* H–Si(111) (one Si–H bond per surface Si), band of the umbrella of CH3 bonded to Si (3 modes per cell) at the reacting site after the step Si-H* + SiMe3(NMe2) → Si-SiMe3* + HNMe2, simulation cell of 1.2 nm²: r²SCAN+rVV10 (remark: the product may have lower forms) intensity-weighted ⟨ν̃_harm⟩ 1256 cm⁻¹, ν̃_harm with H replaced by ²H 993 cm⁻¹
* β-Si3N4(0001) with 6.0 NH2 and 6.0 NH per nm², band of the bend of NH bonded to two Si (mixed with the antisymmetric Si-N stretch of NH bonded to two Si; the higher in wavenumber of 2 such; one mode per cell) at the reacting site after the step N-H* + MoF6 → N-MoF5* + HF, 1.5 nm² cell: rev-vdW-DF2 (remark: such values missed their lab check in r2SCAN+rVV10; the product may have lower forms) vibrational frequency in the harmonic approximation 1158 cm⁻¹
* amorphous SiO2 with 4.1 OH per nm², band of the C-C stretch of CH3 bonded to C (mixed with the wag of CH2 bonded to C and Si; one mode per cell) at the reacting site after the step O-H* + Si(nPr)(OMe)3 → O-Si(nPr)(OMe)2* + MeOH, 1.5 nm² cell: r²SCAN+rVV10 (remark: such values missed their lab check in r2SCAN+rVV10; one small patch, and a learned potential made the glass; the product may have lower forms) vibrational frequency in the harmonic approximation 1047 cm⁻¹, ν̃_harm with H replaced by ²H 866 cm⁻¹
* otherwise clean Ge(001)-(2×1) surface, band of the bend of GeH bonded to three Ge (2 modes per cell) at the reacting site before the step I* + H* → HI(g) (at facing atoms of two dimer rows (Ge-I and Ge-H)), simulation cell of 2.6 nm²: rev-vdW-DF2 intensity-weighted ⟨ν̃_harm⟩ 507 cm⁻¹
* hydroxylated wurtzite ZnO(0001), with 5.6 bridging OH per nm², band of the O-H stretch of OH bonded to three Zn (one mode per cell) at the reacting site after the step O-H* + SiMe3(NMe2) → O-SiMe3* + HNMe2, 1.1 nm² cell: rev-vdW-DF2 (remark: such values missed their lab check in r2SCAN+rVV10; the slab has an unscreened polarization field; the product may have lower forms) vibrational frequency in the harmonic approximation 3674 cm⁻¹
* H-covered 4H-SiC(000-1) with bilayer steps, band of the bend of SiH bonded to three C (4 modes per cell) at the reacting site before the step H* + H* → H2(g) (at two neighbouring atoms of a step's edge (Si-H and Si-H); with very narrow terraces), 2.6 nm² cell: r²SCAN+rVV10 (remark: less sure, as it couples to atoms that were held) intensity-weighted ⟨ν̃_harm⟩ 811 cm⁻¹, ν̃_harm with H replaced by ²H 603 cm⁻¹
* bare Ru(0001), band of the Ru-Mo stretch of Mo bonded to five F and three Ru (mixed with the skeletal bend at Mo bonded to five F and three Ru; motion of the slab's own bonds; one mode per cell) at the reacting site after the step MoF6 → MoF5* + F*, 1.0 nm² cell: rev-vdW-DF2 (remark: such values missed their lab check in r2SCAN+rVV10; the product may have lower forms) vibrational frequency in the harmonic approximation 321 cm⁻¹
* α-aluminum oxide, C_Al–Ga_Al complex, charge +1, C1 symmetry, local vibrational mode: the highest of 3: RPBE at r²SCAN's lattice (remark: its lab check passed, but had no case like this) vibrational frequency in the harmonic approximation 1387 cm⁻¹
* monoclinic hafnia (P2_1/c), Si_Hf–Zr_Hf complex, charge 0, C1 symmetry, local vibrational mode: the highest of 2, mainly a stretch of O-Si: HSE06 at r²SCAN's lattice (remark: its lab check passed, but had no case like this; the structure may be metastable in r2SCAN) vibrational frequency in the harmonic approximation 944 cm⁻¹
* bare AlN(10-10), band of the rock of CH3 bonded to N (mixed with the umbrella of CH3 bonded to Si; the highest in wavenumber of 4 such; one mode per cell) at the reacting site after the step SiMe3(NMe2) → SiMe3* + NMe2*, simulation cell of 0.9 nm²: r²SCAN+rVV10 (remark: the product may have lower forms) vibrational frequency in the harmonic approximation 1266 cm⁻¹
* gaseous Fe(CO)⁻, quartet, anion of: carbonyliron: ωB97X-D3(BJ) harmonic frequency 1 of 4 (lowest to highest) 280 cm⁻¹, harmonic frequency 2 of 4 (lowest to highest) 282 cm⁻¹, harmonic frequency 3 of 4 (lowest to highest) 476 cm⁻¹, harmonic frequency 4 of 4 (lowest to highest) 1860 cm⁻¹
* gaseous GeF(OH)⁻, doublet, anion of: fluoro(hydroxo)germanium: ωB97X-D3(BJ) harmonic frequency 1 of 6 (lowest to highest) 179 cm⁻¹, harmonic frequency 2 of 6 (lowest to highest) 233 cm⁻¹, harmonic frequency 3 of 6 (lowest to highest) 492 cm⁻¹, harmonic frequency 4 of 6 (lowest to highest) 566 cm⁻¹, harmonic frequency 5 of 6 (lowest to highest) 849 cm⁻¹, harmonic frequency 6 of 6 (lowest to highest) 3863 cm⁻¹